Computed values

vdW-DF2 gives MgZn3Se2Te2 (P3m1) an isotropic shear modulus μ (Hill approximation) of 17.52 GPa, an E_Hill of 45.50 GPa, a single-crystal elastic constant C11 of 61.32 GPa, a single-crystal elastic constant C12 of 27.49 GPa and a single-crystal elastic constant C13 of 20.81 GPa.

PET-OMAD-S (machine-learned potential) gives cubic Ni1 Pt3 Sb4 Sc4 (P4̄3m) a mean atomic volume of 20.3 A^3/atom.

PBEsol gives tetragonal YC₂ (uniaxially strained by -1% along [110]) a wavenumber of the lowest-lying optical phonon at the Brillouin zone centre (negative if imaginary) of 334.2 cm-1.

PBEsol predicts that rhombohedral Cs3 F6 Rh1 (R3̄) has an E_form of -2.37 eV/atom.

r²SCAN gives cubic Ca6 Se8 Zr1 (Fm3̄m) a lattice constant a of 11.78 Å, a D_calc of 3.916 g/cm³, an average distance from each atom to its closest neighbor of 2.847 Å, a shortest Zr–neighbor distance in the first coordination shell of 2.735 Å and a first-shell Zr bond distance (max.) of 2.735 Å.

HSE06 predicts that trigonal Al4 Ga2 N5 P1 (P3m1) has a B_0 of 172 GPa.

r²SCAN gives trigonal Al2 As3 In4 P3 (P3m1) a conduction-band effective mass of 0.10 mₑ.

PBEsol predicts that rhombohedral Ag2 In1 Ni3 (R3̄m) has a density of states within about 0.2 eV of the Fermi energy of 0.800 states/eV per atom, an isotropic shear modulus μ (Hill approximation) of 47.80 GPa, an E_Hill of 128.8 GPa, a single-crystal elastic constant C11 of 215.9 GPa, a single-crystal elastic constant C12 of 115.7 GPa and a single-crystal elastic constant C13 of 105.5 GPa.

AM05 gives orthorhombic Pt2 Sc1 Sr1 Zn1 (F222) a density of states within about 0.4 eV of the Fermi energy of 0.534 states/eV per atom.

r²SCAN gives Ga4PN3 (Pm-3m) an E_form of 0.26 eV/atom.

PBEsol gives tetragonal Al2 Ba1 Ca1 In2 Te8 (P422) (remark: doubtful) a static ε_r of 14.1.

PBEsol gives trigonal In1 N2 Y1 (P3m1) an isotropic shear modulus μ (Hill approximation) of 35.07 GPa, an E_Hill of 95.35 GPa, a single-crystal elastic constant C11 of 191.7 GPa, a single-crystal elastic constant C12 of 108.3 GPa and a single-crystal elastic constant C13 of 99.36 GPa.

LDA predicts that Mg3BN3 (P4/mmm) has an E_form of -1.06 eV/atom.

AM05 predicts that Be2CdS2Se (Cmc21) has a mean atomic volume of 18.0 A^3/atom.

SCAN gives cubic In1 Ru2 Ta1 (Fm3̄m) a calculated band-gap energy of 0.00 eV.

PET-MAD-S 1.6 (machine-learned potential) predicts that geikielite (MgTiO₃) (uniaxially strained by -1.5% along [0001]) has an E_strain of 1.751 meV/atom and a uniaxial normal stress (compression negative) of -3.705 GPa.